According to r²SCANh, Mg2HgZnS4 (space group I-42m) has a magnetic moment of 0.00 μB/atom.
At the r²SCAN+rVV10 level, Mg2HgF6 (space group P-31m) shows a magnetic moment of 0.00 μB/atom.